Calculated properties

crystal; symmetry; case; method; work function Φ [eV]
V₁₂CrSi₃; Pmmm; (100) surface plane, top layer 2 V, then V₄CrSi; r2SCAN meta-GGA; 3.65
SrP₂; P2₁/c; (001) surface plane, top layer half a plane of Sr, then P; r2SCAN meta-GGA; 3.48